Simulation summary

Within PBEsol, WVO4 in I41md is found to have a density of states within about 0.4 eV of the Fermi level of 0.400 states/eV per atom.

Nickel on the iron site in Sc2FeCo3 in R-3m (site fraction 1/4) was studied in HSE06 (remark: doubtful: it includes the strain energy of another functional's geometry), where its substitution energy equals -0.15 eV.

K2IrBr6 in Fm-3m was studied in LDA, where its density of states within about 0.4 eV of the Fermi level equals 0.763 states/eV per atom.

Within r2SCAN, Sn4Cd4S4TeSe3 in Fmm2 is found to have a formation energy of -0.49 eV/atom.

Within HSE12s, a (001)-oriented surface of CsTlF2 in C2/m (10.8 Å slab) is found to have an ionization potential of 6.23 eV.

Within HSE06, a (010)-oriented surface of Pt2AuZn6 in C2/m (3.8 Å slab) is found to have a theoretical band gap of 0.00 eV.

Within r²SCAN+SOC, N substituting for C (site 6 of 6) in GeSi3C3Sn in P1 (1 in 12) (remark: doubtful: it includes the strain energy of another functional's geometry) is found to have a substitution energy of -0.42 eV.

Within MACE-MPA-0 (machine-learned potential), pyrite-type palladium diselenide is found to have a formation energy of -0.28 eV/atom.

Ni3Ge in I4/mmm was studied in PET-OMat-S (machine-learned potential), where its volume equals 11.4 Å³/atom.

Within r2SCAN, neutral lithium at an interstitial site in Mg3In2SnO8 in Cm (28-site supercell, all Δμ = 0 relative to the elemental phases) is found to have a formation energy of 0.07 eV.

A neutral Pt vacancy (next to 8 Mo and 4 W) in W3Mo3Pt2 in P-4m2 (32-atom cell) was studied in r2SCAN, where its density of states within about 0.4 eV of the Fermi level equals 0.821 states/eV per atom.

AgAl4InSe8 in P-42m was studied in PBEsol, where its elastic constant C33 equals 42.65 GPa, its elastic constant C44 equals 18.24 GPa, its highest zone-centre vibration of the computed cell equals 412.6 cm⁻¹, its energy of mixing from AgIn5Se8 and AgAl5Se8 in the P-42m structure equals -0.297 meV/atom, its Poisson's ratio (Hill average) equals 0.295 and its longitudinal speed of sound in a polycrystal equals 3.634 km/s.